DFT results

Q: What does DFT (r2SCAN) give for an excess hydrogen atom in a-TaC (in one cell, at the highest saddle of the easiest endless path, with nearby atoms C 1.41, Ta 1.94, Ta 1.95, Ta 2.36 Å away) (remark: a learned potential made the glass)?
A: The atoms-in-molecules (AIM) net charge on the H atom is -0.24 e, the estimated partial volume per H atom is 3.7 Å³ and the displacement of the most displaced host atom (C) is 0.46 Å.

Q: What does DFT (r2SCAN) give for hydrogen trapped by the boron vacancy in hafnium diboride (P6/mmm) (hydrogen with 1 B in its first coordination shell)?
A: The QTAIM atomic charge q(H) is -0.59 e and the H Bader volume is 4.5 Å³.

Task: estimate the DFT (r2SCAN) result for cleavage through a sheet of interstitial H in the (111) plane of Ir (Fm-3m) (31.27 H per nm² or 2 per primitive cell of the plane, neutral cell, cut between atomic planes 2.22 Å apart, with H on the relaxed surface after cleaving).
Answer: QTAIM atomic charge q(H) -0.03 e, nearest-neighbor H–Ir distance (smaller of 2 distinct values) 1.582 Å, longer of the 2 distinct H–Ir nearest-neighbour distances 1.583 Å and vertical position of H with respect to the outermost host atom (positive outward) 1.58 Å